DFT results

## bare β-Si3N4(10-10), C atom (bonded to 2 C and N) of intact adsorbed aniline, coverage 0.76 per nm²
r2SCAN ΔSCF on r2SCAN+rVV10 geometries results
remark: not checked against measurements; at best metastable, as a reacted form is lower; a bond of the surface opens; less sure, as electrons probably drifted into a level that the hole pulls down
core-level C 1s binding-energy shift (relative to C bonded to N and 2 C in gaseous aniline): 1.63 eV
final-state (screening) part of the C 1s shift (relative to C bonded to N and 2 C in gaseous aniline): -1.50 eV

## α-cristobalite SiO2(101) slab with a surface F density of 4.9 atoms/nm², C atom (bonded to 3 H and C; C-C 1.53 Å; one of 3 alike) of intact adsorbed Hf(NEtMe)4, surface coverage 0.61 nm⁻²
r2SCAN ΔSCF on r2SCAN+rVV10 geometries results
remark: not checked against measurements
core-level C 1s binding-energy shift (relative to C bonded to 3 H and C in gaseous Hf(NEtMe)4): 0.52 eV
initial-state part of the C 1s shift (relative to C bonded to 3 H and C in gaseous Hf(NEtMe)4): 0.99 eV
final-state (screening) part of the C 1s shift (relative to C bonded to 3 H and C in gaseous Hf(NEtMe)4): -0.47 eV

## fluorinated m-HfO2(-111) at a coverage of 18.3 F atoms nm⁻², C atom (bonded to 3 H and C; C-C 1.51 Å; one of 3 alike) of intact adsorbed Si(OEt)4, surface coverage 0.76 nm⁻²
r2SCAN ΔSCF on r2SCAN+rVV10 geometries results
remark: not checked against measurements; the surface is metastable, as it has a lower form; a bond of the surface opens
core-level C 1s binding-energy shift (relative to C bonded to 3 H and C in gaseous Si(OEt)4): 1.51 eV
initial-state part of the C 1s shift (relative to C bonded to 3 H and C in gaseous Si(OEt)4): 2.11 eV
final-state (screening) part of the C 1s shift (relative to C bonded to 3 H and C in gaseous Si(OEt)4): -0.60 eV

## hydroxylated α-Al2O3(0001), with 15.3 bridging OH per nm², C atom (in C4H13AlN; bonded to 3 H and C) of the adsorbed product of the step O-H* + AlH3(NEtMe2) → O-AlH2(NEtMe2)* + H2, coverage 0.73 per nm²
PBEsol ΔSCF on r2SCAN+rVV10 geometries results
remark: not checked against measurements; the product may have lower forms
core-level C 1s binding-energy shift (relative to C bonded to 3 H and C in gaseous AlH3(NEtMe2)): -1.53 eV